| Crystal | Space group | Case | Functional | Remark | Base-10 logarithm of the number of vacancies per host atom needed to bind half of the chlorine atoms at 100 °C | Base-10 logarithm of the number of vacancies per host atom needed to bind half of the chlorine atoms at 400 °C | Base-10 logarithm of the number of vacancies per host atom needed to bind half of the chlorine atoms at 800 °C |
|---|---|---|---|---|---|---|---|
| CoSi | P213 | Cl trapped at a vacancy of Si | r2SCAN+rVV10 on rescaled r2SCAN geometries | not checked against measurements; the small cell strains the interstitial, raising its energy | -96.1 | -53.4 | -33.7 |